Calculated properties

According to DFT-HSE06, the C3 N2 Ti8 (110) surface (C2/m) (d_slab = 15.4 Å) has an E_vac − E_F of 3.21 eV.

According to MS-PBEl, the Ag3 Al2 Au3 (10-10) surface (P-62m) (d_slab = 18.8 Å) (remark: doubtful: it includes the strain energy of another functional's geometry) has an E_surf of 1.12 J m-2.

At the DFT (LDA) level, the (110) surface of alpha-ZrSi (Pnma) (9.9 Å film) (remark: doubtful: it includes the strain energy of another functional's geometry) shows an E_surf of 2.14 J m-2.

According to DFT (LDA), the Au1 Li1 S2 (100) surface (C2/m) (d_slab = 13.4 Å) (remark: doubtful: it includes the strain energy of another functional's geometry) has an E_surf of 0.32 J m-2.

According to DFT-PBEsol, the (001) surface of Ta2Mn (I4/mmm) (14.5 Å film) has a density of states within about 0.2 eV of the Fermi energy of 0.830 states/eV per atom.

According to optB88-vdW, the Ge1 V5 (010) surface (Cmmm) (d_slab = 6.1 Å) (remark: doubtful: it includes the strain energy of another functional's geometry) has an E_surf of 3.12 J m-2.

At the PET-MAD-S 1.6 (machine-learned potential) level, Sc4Rh2Ga (R-3m) shows a bulk modulus B_0 of 99 GPa.

At the MS0 level, the (10-10) surface of Na6OTe2 (P-3m1) (11.8 Å film) shows a valence band maximum below the vacuum level of 4.65 eV.

At the PBEsol+DMFT level, a thin (100)-oriented layer of Co5 Cr1 (approximately 7 Å thick, {110} in cubic notation, with rhodium replacing the outermost cobalt) shows a largest long-lived d-shell local moment in the paramagnetic state of 0.563 μB, a maximum short-time (τ = 0) d-shell moment of 2.121 μB and a quasiparticle mass enhancement of 1.630.

At the DFT-r2SCAN level, Ca1 Mg1 N3 Nb1 (C2) (remark: doubtful: the cell and its end members may not have kept one structure) shows an E_mix (ref. Ca2NbN3 and Mg2NbN3, both C2/c) of 76.37 meV per atom.

At the AM05 level, Ti3VIn2 (Amm2) shows a net magnetic moment μ of 0.05 μB per atom.

According to DFT-HSE06, Hf substituting for V in VW2B2 (P4/mbm) (1 in 6) has a substitution energy of 1.84 eV.

According to DFT-HSE06, Pt2I3Br2Cl (P1) has a calculated bandgap energy of 1.01 eV.

According to DFT (LDA), a Bi-on-Re substitution (Bi_Re) (site 1 of 2) in Mo1 Re1 S2 Te2 (P3m1) (1 out of 6) (remark: doubtful: it includes the strain energy of another functional's geometry) has a substitution energy of 1.58 eV.

According to DFT-PBEsol, Cr3 Si4 (I4/mmm) has a ΔH_f of -0.41 eV/atom.

According to DFT-PBEsol, As2 Cs4 Mg1 (R-3m) has a bulk modulus B_0 of 12 GPa.

According to r2SCAN+rVV10, As1 Cr1 S4 (C2/m) has a Hill-averaged shear modulus G_H of 21.13 GPa, an E_VRH of 52.20 GPa, a maximum local spin moment of 2.821 μB and a Poisson's ratio from the Hill-averaged bulk and shear moduli of 0.235.

According to DFT-HSE06, a Ge-on-Cd substitution (Ge_Cd) in stannite Cu2CdSnS4 (I-42m) (1 out of 4) has a calculated largest eigenvalue gap in the neighborhood of the Fermi level of 0.793 eV and a calculated electronic gap between occupied and empty levels of 0.793 eV. In the lab, undoped Cu2CdSnS4 (tetragonal, I-42m) shows a band gap of 1.39 eV.

According to r2SCAN+rVV10, a P-on-O substitution (P_O) (site 1 of 5) in CoC14N2H18O5 (Pm) (1 out of 5) has a net spin magnetic moment per cell of 2 μB and a maximum local spin moment of 2.084 μB.

At the DFT (LDA) level, Zn2SnGeAs4 (I-4) shows a bulk modulus B_0 of 66 GPa.

According to DFT-HSE06, the neutral Hf vacancy (V_Hf) in Hf1 Si1 Ti1 (P31m) (27 atoms per supercell, pure elements as reference) (remark: doubtful: it includes the strain energy of another functional's geometry) has an E_form of 4.87 eV.

According to DFT-r2SCAN, CaCrF5 (C2/m) has a calculated largest eigenvalue gap in the neighborhood of the Fermi level of 2.829 eV and a calculated electronic gap between occupied and empty levels of 2.829 eV.

According to r2SCAN+D3(BJ), a 2D slab of I3 Y1 (R-3) (1 layer thick) has a ΔH_f of -1.86 eV/atom.

According to WC, Mg1 Pb4 Se5 (C2/m) has a hole effective mass (harmonic mean over directions) of 0.176 m0.

According to DFT-r2SCAN, a P-on-Bi substitution (P_Bi) in As1 Bi2 Zr6 (P31m) (1 out of 6) has an a of 7.661 Å, a lattice parameter c of 3.888 Å, a mean dopant-site bond length (CN = 9) of 2.862 Å and a ΔV/V (per-atom volumes) of -2.630 %.

At the r2SCAN+SOC level, the S2 Se1 Zn3 (10-10) surface (P31m) (d_slab = 11.5 Å) shows a valence band maximum below the vacuum level of 6.21 eV.

At the DFT-HSE06 level, a Se-on-As substitution (Se_As) in As1 Ba2 Sb1 Zn1 (P21/m) (12.5% Se-doped) (remark: doubtful: a hybrid seldom loses a moment, so this one has probably kept a false state from its start) shows a calculated largest eigenvalue gap in the neighborhood of the Fermi level of 0.859 eV, a calculated electronic gap between occupied and empty levels of 0.000 eV, a net spin magnetic moment per cell of 0.000 μB and a maximum local spin moment of 0.000 μB.

According to DFT-PBEsol, a neutral O self-interstitial (O_i) in Nb1 O4 V1 (Pmma) (24 atoms per supercell, pure elements as reference) has an E_form of -1.64 eV.

At the DFT-PBEsol level, the Al1 Co2 Si1 (110) surface (Fm-3m) (d_slab = 3.9 Å) shows a net magnetic moment μ of 0.00 μB per atom.

According to TASK, a sheet of CuAlTe2 (Pm) (2 layers) has a valence band maximum below the vacuum level of 4.58 eV.

According to DFT-r2SCAN, Ag12 Ge1 O16 S2 Sn1 (I-4m2) has a 589 nm reflectivity of 18.66 %, a refractive index at a wavelength of 589 nm of 2.435, an absorption index k at 589 nm of 0.418, a refractive index at a wavelength of 193 nm of 1.746 and an absorption index k at 193 nm of 0.637.

At the DFT-r2SCAN level, the Lu1 O3 Sc1 (001) surface (Pnma) (d_slab = 10.6 Å) shows a valence band maximum below the vacuum level of 5.95 eV.